DFT results

MoS2 (molybdenum sulfide), atomically thin sheet, ε_biax = +1.6% in plane
functional: AM05
total energy per atom referenced to zero strain: 7.441 meV per atom
average in-plane stress σ_2D (+ tensile, − compressive): 2.568 N/m

Cr4S3Se3 in R3
functional: r²SCAN
volume: 18.6 A^3/atom

cubic intermetallic PdCu3 in No. 221, in the PdAu3 lattice
functional: MACE-MPA-0 (machine-learned potential)
minimum optical phonon frequency ω_min at the Γ point (imaginary modes negative): 49.63 cm⁻¹

Mo2SSe3, sheet
functional: PBE
remark: doubtful
ionisation energy: 5.30 eV